First-principles data

[Sr(OH)(H2O)7]+ in water, distorted square antiprismatic, singlet
functional: ωB97M-V/SMD//B3LYP-D4 with no outer waters
Sr–OH Wiberg bond index: 0.05
min. Sr–O(aqua) Wiberg bond order (WBO): 0.04
WBI_max(Sr–OH₂): 0.05